Simulation summary

Compound, Symmetry, Method, Remark, Calculated energy band gap [eV]
monoclinic Lu2ZrO5, #15, HSE06, -, 5.88
zircon-type calcium chromate, -, HSE06, -, 3.68
monoclinic neodymium niobate, -, HSE06, 4f levels left out, 5.34
monoclinic ordered CuAlTe1.5S0.5, #5, r2SCAN+rVV10, -, 1.42
rhombohedral CaBi2Se4, #166, HSE06, -, 1.17
BaHgO2, R-3m, HSE06+D3, -, 3.98
triclinic Ba8Sr7WO4(O2)14, #1, r²SCAN, -, 2.06
monoclinic HgSnSbAs, #9, HSE06, -, 0.00